Calculated properties

rhombohedral Li6TeO6 (space group R-3, no. 148) (temp. 300 K) was studied in DFT (r2SCAN), where its lattice thermal conductivity κL equals 4.3 W/(m·K), its lattice thermal conductivity κl in the absence of isotopic disorder equals 4.3 W/(m·K), its phonon thermal conductivity κph in grains of size 100 nm equals 3.3 W/(m·K), its lattice thermal diffusivity equals 1.4 mm²/s, its isochoric heat capacity Cv equals 3.10 MJ/(m³ K) and its anharmonic phonon line width in % of frequency (heat-capacity-weighted average) equals 6.1.